First-principles data

MACE-MPA-0 (machine-learned potential) gives HfZrNb2N4 (space group Pmmm) (+0.75% biaxial strain in the (100) plane) an elastic strain energy of 1.561 meV/atom and an average in-plane normal stress (+ tensile, − compressive) of 2.860 GPa.

DFT (PBEsol) gives Mg5ZnO6 (space group C2/m) (+4.5% shear strain between [001] and [010]) an elastic strain energy of 5.193 meV/atom and a shear stress component of 3.937 GPa.

MACE-MPA-0 (machine-learned potential) gives SnSi2CGe2 (space group Imm2) (+2% biaxial strain in the (001) plane) (remark: doubtful: it relaxed to a cell whose proportions differ from the given one's by over 8%) an elastic strain energy of 3.631 meV/atom and an average in-plane normal stress (+ tensile, − compressive) of 1.479 GPa.

MACE-MPA-0 (machine-learned potential) predicts that tetragonal Ru₂Co₃Au₃ (space group P4mm, No. 99) (-1% [100] uniaxial strain) has an elastic strain energy of 0.507 meV/atom and a stress along the uniaxial loading direction (positive for tension) of -1.100 GPa.

PET-OMat-S (machine-learned potential) predicts that trigonal MoHfP₂ (space group P3̄m1, No. 164) (+2.4% [112̄0] uniaxial strain) has an elastic strain energy of 4.431 meV/atom and a stress along the uniaxial loading direction (positive for tension) of 3.577 GPa.

MACE-MPA-0 (machine-learned potential) gives B2 NiAl (space group Pm-3m) (-0.75% biaxial strain in the (001) plane) an elastic strain energy of 0.635 meV/atom and an average in-plane normal stress (+ tensile, − compressive) of -1.102 GPa.

MACE-MPA-0+D3(BJ) (machine-learned potential) predicts that W3MoTeSe7 (space group Pm) (+3% biaxial strain in the (001) plane, other dimensions held) has an elastic strain energy of 25.14 meV/atom and an average in-plane normal stress (+ tensile, − compressive) of 5.905 GPa.

Stillinger-Weber (force field) gives trigonal Zn₃SSeTe (space group P3m1, No. 156) (+3% equibiaxial strain in (112̄0)) an elastic strain energy of 17.95 meV/atom and an average in-plane normal stress (+ tensile, − compressive) of 3.811 GPa.

SevenNet-0 (machine-learned potential) predicts that monoclinic Hf₂Zr₃Ti₂N₇ (space group C2/m, No. 12) (-2% [001] uniaxial strain) has an elastic strain energy of 4.618 meV/atom and a stress along the uniaxial loading direction (positive for tension) of -6.565 GPa.

PET-OMAD-S (machine-learned potential) gives hexagonal Ti₄InAlN₂ (space group P6̄m2, No. 187) (+2.4% (112̄0) biaxial strain, out-of-plane dimension fixed) an elastic strain energy of 15.77 meV/atom and an average in-plane normal stress (+ tensile, − compressive) of 7.372 GPa.

PET-OMAD-S (machine-learned potential) gives beta-lithium orthoarsenate (+1% equibiaxial strain in (001)) an elastic strain energy of 0.913 meV/atom and an average in-plane normal stress (+ tensile, − compressive) of 1.363 GPa.

Tersoff (force field) gives rhombohedral GeSi₄ (space group R3̄m, No. 166) (under +1.8% shear between [112̄0] and [11̄00]) an elastic strain energy of 1.214 meV/atom and a shear stress component of 1.053 GPa.

PET-MAD-S 1.6 (machine-learned potential) predicts that monoclinic Ta₂Ru₂IrCo₃ (space group C2/m, No. 12) (-1.5% equibiaxial strain in (001)) has an elastic strain energy of 10.99 meV/atom and an average in-plane normal stress (+ tensile, − compressive) of -9.039 GPa.

PET-OMAD-S (machine-learned potential) gives Cd4S3Se (space group C2/m) (-1.5% biaxial strain in the (001) plane) an elastic strain energy of 3.940 meV/atom and an average in-plane normal stress (+ tensile, − compressive) of -2.106 GPa.

DFT (PBE) gives tetragonal zirconium(IV) oxide (-1% equibiaxial strain in (001)) an elastic strain energy of 4.123 meV/atom and an average in-plane normal stress (+ tensile, − compressive) of -5.416 GPa.

PBE+D3(BJ) gives GeSiN2 (space group R3m) (+2% biaxial strain in the (0001) plane) an elastic strain energy of 13.20 meV/atom and an average in-plane normal stress (+ tensile, − compressive) of 7.762 GPa.

PBE+D3(BJ) gives trigonal NbSSe (space group P3m1, No. 156) (+0.8% equibiaxial strain in (0001)) an elastic strain energy of 1.374 meV/atom and an average in-plane normal stress (+ tensile, − compressive) of 1.718 GPa.

PET-OMat-S (machine-learned potential) predicts that YScN2 (space group P4/mmm) (-4.5% uniaxial strain along [100], other dimensions held) has an elastic strain energy of 31.33 meV/atom and a stress along the uniaxial loading direction (positive for tension) of -17.62 GPa.

DFT (PBEsol) predicts that orthorhombic titanium orthosilicate (TiSiO₄) (space group Cmmm, No. 65) (+1% [001] uniaxial strain) has an elastic strain energy of 1.252 meV/atom and a stress along the uniaxial loading direction (positive for tension) of 4.431 GPa.

MACE-MPA-0 (machine-learned potential) gives monoclinic Co₃Pd (space group C2/m, No. 12) (-0.75% equibiaxial strain in (001)) an elastic strain energy of 1.570 meV/atom and an average in-plane normal stress (+ tensile, − compressive) of -2.800 GPa.

PET-MAD-S 1.6 (machine-learned potential) predicts that monoclinic In₄GaAlP₆ (space group Cm, No. 8) (+1.5% [100] uniaxial strain) has an elastic strain energy of 1.173 meV/atom and a stress along the uniaxial loading direction (positive for tension) of 1.068 GPa.

non-SCC DFTB (tight binding) predicts that α-quartz silicon(IV) oxide (space group P3₂21, No. 154) (-0.8% equibiaxial strain in (0001)) has an elastic strain energy of 0.407 meV/atom and an average in-plane normal stress (+ tensile, − compressive) of -0.652 GPa.

DFT (r2SCAN) gives rhombohedral Zn₂SnGeO₆ (space group R3, No. 146) (+1% equibiaxial strain in (0001)) an elastic strain energy of 2.646 meV/atom and an average in-plane normal stress (+ tensile, − compressive) of 4.126 GPa.

SevenNet-0 (machine-learned potential) predicts that hexagonal Na₃Cl₂Br (space group P6̄m2, No. 187) (-3% equibiaxial strain in (0001)) has an elastic strain energy of 7.142 meV/atom and an average in-plane normal stress (+ tensile, − compressive) of -1.651 GPa.

EAM (force field) predicts that FePt2Ni9 (space group P4/mmm) (-1% uniaxial strain along [001]) has an elastic strain energy of 0.304 meV/atom and a stress along the uniaxial loading direction (positive for tension) of -0.858 GPa.

DFT (PBEsol) predicts that Mo7CrN8 (space group P3m1) (+1.2% biaxial strain in the (0001) plane) has an elastic strain energy of 5.019 meV/atom and an average in-plane normal stress (+ tensile, − compressive) of 6.960 GPa.

DFT (PBE) gives cinnabar-type cadmium(II) telluride (space group P3₁21, No. 152) (+3% (101̄0) biaxial strain, out-of-plane dimension fixed) (remark: doubtful) an elastic strain energy of 14.55 meV/atom.

PW91 gives wurtzite SiGe (space group P63mc) (-2.25% uniaxial strain along [1-100]) an elastic strain energy of 5.220 meV/atom and a stress along the uniaxial loading direction (positive for tension) of -3.356 GPa.

SevenNet-0 (machine-learned potential) gives Ni6BSi2 (space group P-62m) (-0.5% biaxial strain in the (0001) plane) an elastic strain energy of 0.197 meV/atom and an average in-plane normal stress (+ tensile, − compressive) of -0.592 GPa.

DFT (PBEsol) gives Fe4AsP (space group P4mm) (+2.4% biaxial strain in the (001) plane, other dimensions held) (remark: doubtful) an elastic strain energy of 14.41 meV/atom.

rev-vdW-DF2 predicts that AsSI (space group Pnma) (+2% biaxial strain in the (001) plane) has an elastic strain energy of 3.028 meV/atom and an average in-plane normal stress (+ tensile, − compressive) of 0.907 GPa.

DFT (PBEsol) predicts that a nanosheet of WMo₂S₆ (+2.4% equibiaxial in-plane strain) has an elastic strain energy of 16.62 meV/atom and an average in-plane stress σ_2D (+ tensile, − compressive) of 3.878 N/m.